DFT results

## ThCr2Si2-type BaCo2As2
PBE results
total magnetic moment per atom: 0.19 μB/atom

## manganese thorium bromide (MnThBr6) (R3, No. 146)
r²SCAN results
remark: the magnetic order is undecided
total magnetic moment per atom: 0.00 μB/atom

## gamma-MnO2 (C2/m, No. 12)
PBE results
total magnetic moment per atom: 0.00 μB/atom

## sodium magnesium indium sulfide (Na2MgIn2S5) (R3m, No. 160)
r2SCAN+rVV10 results
total magnetic moment per atom: 0.00 μB/atom